| Crystal | Symmetry | Case | Functional | Remark | Result |
|---|---|---|---|---|---|
| Cr2AgS4 | Fd-3m | spins up-up-down-down | HSE06 | - | largest single-site spin moment (m_max) 2.909 μB |
| Sr2ZrIrO6 | C2/m | - | HSE06 | - | largest single-site spin moment (m_max) 0.582 μB |
| K2MnCl4Br2 | I4/mmm | +2.4% uniaxial strain along [001] | HSE06 | - | largest single-site spin moment (m_max) 3.127 μB |
| Mn2RuC6As6 | P-31m | - | mTASK | not the ground state | largest single-site spin moment (m_max) 4.404 μB |
| CaReF6 | R-3 | -1.6% uniaxial strain along [0001] | B1WC | - | largest single-site spin moment (m_max) 2.597 μB; median optical excitation energy 12.97 eV |
| TlCdCrBr6 | P312 | - | r²SCAN+SOC | - | largest single-site spin moment (m_max) 3.016 μB; magnitude of the largest atomic orbital magnetic moment 0.012 μB |
| TiHf2VO8 | C222 | -1% biaxial strain in the (100) plane | HSE12 | - | largest single-site spin moment (m_max) 0.879 μB |
| MnBr3 | R-3 | spins alternating (0001) planes | HSE06 | - | largest single-site spin moment (m_max) 4.059 μB |
| C14H20CuF12N2O2 | P2/c | - | r²SCAN | - | largest single-site spin moment (m_max) 0.620 μB |
| KRuO3 | P21/c | -0.5% biaxial strain in the (001) plane | r²SCAN+D3(BJ)-ATM | - | largest single-site spin moment (m_max) 0.485 μB |
| K2AgMnBr6 | C2/m | spins ferromagnetic | PBEsol | - | largest single-site spin moment (m_max) 3.823 μB |
| Zr3Cr2C2N3 | I4mm | - | M06-SX | - | largest single-site spin moment (m_max) 3.319 μB |
| BaNiO2 | P3121 | spins up-up-down | PBEsol | doubtful | largest single-site spin moment (m_max) 1.057 μB; total energy relative to the ferromagnetically initialised calculation 24.33 meV per Ni atom |
| CmS2 | P21/m | +1.6% uniaxial strain along [001] | MS1 | - | largest single-site spin moment (m_max) 6.750 μB |
| Na2Li2MoO4 | C2/m | - | HISS | doubtful: differences from other cells or methods may come from unequal k-meshes, smearings or other settings | largest single-site spin moment (m_max) 1.306 μB |
| Na6CrFeSi2C2O14 | Pm | +2.25% shear strain between [010] and [100] | LDA+U | not the ground state | largest single-site spin moment (m_max) 4.212 μB |
| NaSr2Fe2N3 | C2/c | -4.5% uniaxial strain along [100] | mBJ | - | largest single-site spin moment (m_max) 2.706 μB |
| CrFBr2 | Immm | on the lattice of CrFCl2 | LDA | - | largest single-site spin moment (m_max) 2.683 μB; magnetocrystalline anisotropy energy (positive for an easy axis) 0.041 meV/atom; MCA energy density (+ easy axis, − easy plane) 0.347 MJ/m³; orbital moment m_orb of the most strongly magnetic element -0.008 μB |
| MgCrF5 | C2/c | spins 90° spiral | WC | - | largest single-site spin moment (m_max) 2.316 μB; relative energy (ferromagnetic start = 0) 1.495 meV per Cr atom |
| LiFeF6 | R-3 | - | PBEsol+SOC | - | largest single-site spin moment (m_max) 2.322 μB; magnitude of the largest atomic orbital magnetic moment 0.002 μB |
| Cs2LiCrH6 | P-3m1 | on the lattice of Rb2LiCrH6 | mTASK | - | largest single-site spin moment (m_max) 3.277 μB |
| CuV3O8 | C2/m | -0.5% biaxial strain in the (010) plane | r²SCAN+D3(BJ) | - | largest single-site spin moment (m_max) 0.836 μB |
| CsCrSO6 | P312 | spins up-up-down | HSE06 | - | largest single-site spin moment (m_max) 1.215 μB; relative energy (ferromagnetic start = 0) -3.533 meV per Cr atom |
| CsNiRhCl6 | P-31m | - | LDA | - | largest single-site spin moment (m_max) 1.172 μB |